Calculated properties

We ran r2SCAN on hexagonal scandium zirconium telluride (ScZrTe2) [P63/mmc] and found that its shear modulus is 54 GPa and its Young's modulus is 133 GPa. We ran r2SCAN on C14 Laves phase Cr2Ti and found that its shear modulus is 74 GPa and its Young's modulus is 198 GPa. We ran r2SCAN+rVV10 on monoclinic cesium hafnium telluride (Cs2HfTe3) [C2/c] and found that its shear modulus is 5.3 GPa and its Young's modulus is 14.5 GPa. When orthorhombic BInMg2O5 [Cmc21] is calculated with r2SCAN, the shear modulus is 65 GPa and the Young's modulus is 172 GPa. When Pd2BeSi [P21] (no spin) is calculated with r2SCAN, the shear modulus is 73 GPa and the Young's modulus is 193 GPa. When orthorhombic yttrium magnesium boride (YMgB6) [Cmmm] is calculated with r2SCAN, the shear modulus is 105 GPa and the Young's modulus is 255 GPa. When ZrTiTaB6 [P6mm] is calculated with r2SCAN, the shear modulus is 238 GPa and the Young's modulus is 553 GPa. We ran r2SCAN on tetragonal intermetallic Hf2Rh2In [P4/mbm] and found that its shear modulus is 56 GPa and its Young's modulus is 149 GPa. When cubic intermetallic GdAu2In [Fm-3m] is calculated with r2SCAN, the shear modulus is 20.7 GPa and the Young's modulus is 58 GPa. When monoclinic B6N4O4Pb [C2] is calculated with r2SCAN, the shear modulus is 41.4 GPa. We ran r2SCAN on tetragonal intermetallic VNi3 [I4/mmm] and found that its shear modulus is 109 GPa and its Young's modulus is 283 GPa. We ran r2SCAN+rVV10 on rhombohedral C2MgO6Rb2 [R-3m] and found that its shear modulus is 25 GPa and its Young's modulus is 66 GPa. We ran r2SCAN+rVV10 on orthorhombic cesium copper cadmium telluride (CsCuCdTe2) [Cmme] and found that its shear modulus is 9 GPa and its Young's modulus is 23 GPa. When hexagonal intermetallic TbPdIn [P-62m] is calculated with PBE, the shear modulus is 25.6 GPa and the Young's modulus is 70 GPa. We ran r2SCAN on hexagonal intermetallic LuAuSn [P63mc] and found that its shear modulus is 47 GPa and its Young's modulus is 119 GPa. We ran r2SCAN on hexagonal tungsten osmium boride (WOs5B2) [P-6m2] and found that its shear modulus is 201 GPa and its Young's modulus is 514 GPa.